DFT results

formula & method & remark & desorption rate constant at 200 °C, log10(k/s⁻¹) & desorption rate constant at 300 °C, log10(k/s⁻¹) & desorption rate constant at 400 °C, log10(k/s⁻¹) \\
\hline
Mo(C$_6$H$_6$)$_2$(ads) on Mo(111) & detailed balance with unit sticking on r2SCAN+rVV10//rev-vdW-DF2 & the same calculation in rev-vdW-DF2 missed its lab check on binding energies & -2.5 & 0.8 & 3.1 \\